First-principles data

Task: estimate the TASK result for a regular C-C bond with added H near the interface of SiO2 on the polar faces of 4H-SiC (model 4) (1.1 Å into the 4H-SiC from interface 1, the Si face, (0001), of 4H-SiC against SiO2) (remark: one site in one model; the passivant doesn't stay bonded at the defect; the defect moves or rebonds away from this site; the same calculation in HSE06 missed its lab check).
Answer: transition level above valence band of 4H-SiC (+1/0) 0.96 eV and transition level above valence band of 4H-SiC (0/-1) 1.98 eV